Simulation summary

| Crystal | Space group | Case | Functional | Remark | Change in rigid work of separation per Li atom relative to the pure crystal [eV] | Ideal cleavage strength (rigid separation) [GPa] | Relative change in cohesive strength (peak traction) vs. the pure crystal [%] |
|---|---|---|---|---|---|---|---|
| iridium (Ir) | Fm-3m | cleavage along a (111) plane doped with Li at Ir sites, Li coverage 3.91 atoms nm⁻² or 1 per 4 primitive 1×1 cells, no net cell charge, cleavage through a 2.22 Å interlayer gap | r²SCAN | not checked against measurements | 0.16 | 40.7 | -4.2 |